Computed values

Within DFT-r2SCAN, NaEuGeO4 (Pnma) is found to have a vibrational free energy at 50 K of 61 meV atom⁻¹, a vibrational free energy at 100 K of 59 meV atom⁻¹, a vibrational free energy at 200 K of 48 meV atom⁻¹, a vibrational free energy at 298 K of 29 meV atom⁻¹, a vibrational free energy at 600 K of -66 meV atom⁻¹ and a vibrational free energy at 1000 K of -248 meV atom⁻¹.
Within r2SCAN+rVV10, Na4HgAs2 (R-3m) is found to have a vibrational free energy at 50 K of 23 meV atom⁻¹, a vibrational free energy at 100 K of 17 meV atom⁻¹, a vibrational free energy at 200 K of -9 meV atom⁻¹, a vibrational free energy at 298 K of -46 meV atom⁻¹, a vibrational free energy at 600 K of -202 meV atom⁻¹ and a vibrational free energy at 1000 K of -470 meV atom⁻¹.
Within r2SCAN+rVV10, Ag3SbTe3 (R-3, no. 148) is found to have a vibrational free energy at 50 K of 13 meV atom⁻¹, a vibrational free energy at 100 K of 4 meV atom⁻¹, a vibrational free energy at 200 K of -31 meV atom⁻¹, a vibrational free energy at 298 K of -78 meV atom⁻¹, a vibrational free energy at 600 K of -267 meV atom⁻¹ and a vibrational free energy at 1000 K of -577 meV atom⁻¹.
calcium peroxide (C2/c, no. 15) was studied in DFT-r2SCAN, where its vibrational free energy at 50 K equals 63 meV atom⁻¹, its vibrational free energy at 100 K equals 62 meV atom⁻¹, its vibrational free energy at 200 K equals 54 meV atom⁻¹, its vibrational free energy at 298 K equals 38 meV atom⁻¹, its vibrational free energy at 600 K equals -49 meV atom⁻¹ and its vibrational free energy at 1000 K equals -219 meV atom⁻¹.
C4H6O4 (P21/c, no. 14) was studied in r2SCAN+rVV10, where its vibrational free energy at 50 K equals 208 meV atom⁻¹, its vibrational free energy at 100 K equals 207 meV atom⁻¹, its vibrational free energy at 200 K equals 202 meV atom⁻¹, its vibrational free energy at 298 K equals 193 meV atom⁻¹, its vibrational free energy at 600 K equals 146 meV atom⁻¹ and its vibrational free energy at 1000 K equals 48 meV atom⁻¹.
Within r2SCAN+rVV10, GdSI (Pmmn) is found to have a vibrational free energy at 50 K of 24 meV atom⁻¹, a vibrational free energy at 100 K of 17 meV atom⁻¹, a vibrational free energy at 200 K of -10 meV atom⁻¹, a vibrational free energy at 298 K of -48 meV atom⁻¹, a vibrational free energy at 600 K of -208 meV atom⁻¹ and a vibrational free energy at 1000 K of -480 meV atom⁻¹.
Within r2SCAN+rVV10, CdCuAgSiTe4 (I-4, no. 82) is found to have a vibrational free energy at 50 K of 23 meV atom⁻¹, a vibrational free energy at 100 K of 16 meV atom⁻¹, a vibrational free energy at 200 K of -12 meV atom⁻¹, a vibrational free energy at 298 K of -51 meV atom⁻¹, a vibrational free energy at 600 K of -213 meV atom⁻¹ and a vibrational free energy at 1000 K of -489 meV atom⁻¹.
Within r2SCAN+rVV10, BaCaCdSb2 (Cmc21) is found to have a vibrational free energy at 50 K of 19 meV atom⁻¹, a vibrational free energy at 100 K of 12 meV atom⁻¹, a vibrational free energy at 200 K of -17 meV atom⁻¹, a vibrational free energy at 298 K of -57 meV atom⁻¹, a vibrational free energy at 600 K of -226 meV atom⁻¹ and a vibrational free energy at 1000 K of -509 meV atom⁻¹.
VSc3O6 (R-3, no. 148) was studied in r2SCAN+U, where its vibrational free energy at 50 K equals 69 meV atom⁻¹, its vibrational free energy at 100 K equals 68 meV atom⁻¹, its vibrational free energy at 200 K equals 62 meV atom⁻¹, its vibrational free energy at 298 K equals 49 meV atom⁻¹, its vibrational free energy at 600 K equals -28 meV atom⁻¹ and its vibrational free energy at 1000 K equals -184 meV atom⁻¹.
InWO2 (C2/m) was studied in r2SCAN+U, where its vibrational free energy at 50 K equals 49 meV atom⁻¹, its vibrational free energy at 100 K equals 45 meV atom⁻¹, its vibrational free energy at 200 K equals 29 meV atom⁻¹, its vibrational free energy at 298 K equals 5 meV atom⁻¹, its vibrational free energy at 600 K equals -110 meV atom⁻¹ and its vibrational free energy at 1000 K equals -319 meV atom⁻¹.
C6H9N3S3 (P63/m, no. 176) was studied in r2SCAN+rVV10, where its vibrational free energy at 50 K equals 197 meV atom⁻¹, its vibrational free energy at 100 K equals 195 meV atom⁻¹, its vibrational free energy at 200 K equals 188 meV atom⁻¹, its vibrational free energy at 298 K equals 178 meV atom⁻¹, its vibrational free energy at 600 K equals 124 meV atom⁻¹ and its vibrational free energy at 1000 K equals 14 meV atom⁻¹.
IrCs4O4 (C2/m, no. 12) was studied in DFT-r2SCAN, where its vibrational free energy at 50 K equals 36 meV atom⁻¹, its vibrational free energy at 100 K equals 29 meV atom⁻¹, its vibrational free energy at 200 K equals 4 meV atom⁻¹, its vibrational free energy at 298 K equals -31 meV atom⁻¹, its vibrational free energy at 600 K equals -179 meV atom⁻¹ and its vibrational free energy at 1000 K equals -433 meV atom⁻¹.